| compound | system | theory | remark | result |
|---|---|---|---|---|
| hydroxylated low-cristobalite SiO2(101) with 4.9 non-geminal silanols per nm² | etch step (*O)3SiF + HF(g) + HF(g) → (*O)2SiF2 + *OH + HF(g) (HF breaking the Si-O back bond, with a second HF as the proton's relay), 1.63 nm² supercell | rev-vdW-DF2//r²SCAN+rVV10 | r2SCAN+rVV10 missed its lab check on barriers | E_a from the adsorbed state 1.46 eV; TS energy relative to separated reactants 0.25 eV; E_a,rev (from the adsorbed products) 0.36 eV |
| otherwise clean Si(001)-2×1 at ε∥ = −1.5% | reaction SiH3* → SiH2* + H* (decomposition of an adsorbed fragment; the group's H moves to a surface Si atom that is three or more bonds from its site, and its Si atom bonds to a surface Si atom that is two bonds from its site) at the two atoms of one dimer (Si-SiH3 and Si-H), 2.29 nm² supercell | HSE06-D3(BJ)//r²SCAN+rVV10 | r2SCAN+rVV10 missed its lab check on barriers; a bare dimer is flat rather than buckled in some state; a spin crossing wasn't calculated; its electronic state is in doubt | activation energy barrier (E_a) 1.12 eV; reverse activation barrier E_a(rev) 1.69 eV |
| bare Ge(111), with adatoms and rest atoms (2×2) | etch step SF4(g) → F (on 1 Ge) + SF3 (on 1 Ge) (SF4 breaking its S-F bond), cell area 1.66 nm² | r²SCAN+rVV10 | not checked against measurements | E_a (from the adsorbed state) 0.07 eV; barrier height relative to the separated reactants -0.40 eV; backward barrier 1.87 eV; overall reaction barrier, taken as the greatest climb from any state to one after it 0.07 eV |
| β-Si3N4(0001) passivated by 6.0 NH2 and 6.0 NH per nm² | etch step (*N)2(*NH)Si(NH2) + HF(g) + HF(g) → (*N)2(*NH)SiF + HF(g) + NH3(g) (HF replacing NH2, with a second HF as the proton's relay), 1.50 nm² supercell | rev-vdW-DF2//r²SCAN+rVV10 | r2SCAN+rVV10 missed its lab check on barriers; a higher saddle may lie on the way; the saddle covers only a later part of the step | E_a from the adsorbed state 1.17 eV |